Computed values

According to HISS, SiC(0 1 0) surface (space group Amm2, #38) (film 6.3 angstroms in thickness) (remark: doubtful: it includes the strain energy of another functional's geometry) has a surface energy of 3.05 J/m². In experiments on SiC (phase not stated), the mean surface energy is 2.8 J/m² (ceramic).
According to GGA-PBEsol, gamma-Sr2GeSe4 has a mean electron mass of 0.41 electron masses.